First-principles data

[rev-vdW-DF2] AbbA–CaaC–AbbA–BccB-stacked 4L GaS, stacking listed bottom to top, anions in uppercase (remark: not checked against measurements): VBM energy with the top-side vacuum level set to zero = -5.938 eV, conduction-band minimum (CBM) measured from the upper-surface vacuum level = -4.188 eV